Computed values

Hf3CuAu2Zn3 (space group P-62m) / DFT-r2SCAN / CIELAB lightness L*: 80 / CIELAB a*: 2 / b*: 7 / chroma C*: 7
Rh9TaSc2 (space group P4/mmm) / DFT-r2SCAN / CIELAB lightness L*: 82 / CIELAB a*: 2 / b*: 7 / chroma C*: 8
Pt2BaGe (space group Pmmn) / DFT-r2SCAN / CIELAB lightness L*: 78 / CIELAB a*: -2 / b*: 14 / chroma C*: 14
Rh2ZrGa (space group Fm-3m) / DFT-r2SCAN / CIELAB lightness L*: 70 / CIELAB a*: 11 / b*: -5 / chroma C*: 12
Y5In2As (space group I4/mcm) / DFT-r2SCAN / CIELAB lightness L*: 74 / CIELAB a*: 3 / b*: 4 / chroma C*: 5
Zr2Sc2N3 (space group C2/m) / DFT-r2SCAN / CIELAB lightness L*: 74 / CIELAB a*: 4 / b*: 2 / chroma C*: 4
YZrRu2 (space group P4/mmm) / DFT-r2SCAN / CIELAB lightness L*: 74 / CIELAB a*: 4 / b*: 5 / chroma C*: 7
CaMg8Pd4 (space group I4/mmm) / DFT-r2SCAN / CIELAB lightness L*: 89 / CIELAB a*: -2 / b*: 9 / chroma C*: 9
Sn3PdIr2Sc3 (space group P-62m) / DFT-r2SCAN / CIELAB lightness L*: 74 / CIELAB a*: 1 / b*: 0.00 / chroma C*: 1
Ni9ScSb2 (space group P4/mmm) / DFT-r2SCAN / CIELAB lightness L*: 81 / CIELAB a*: 0.00 / b*: 10 / chroma C*: 10
Al8Fe4Lu (space group I4/mmm) / DFT-r2SCAN / CIELAB lightness L*: 75 / CIELAB a*: 4 / b*: 1 / chroma C*: 4
Ti2VRu3 (space group P4/mmm) / DFT-r2SCAN / CIELAB lightness L*: 84 / CIELAB a*: -4 / b*: 0.00 / chroma C*: 4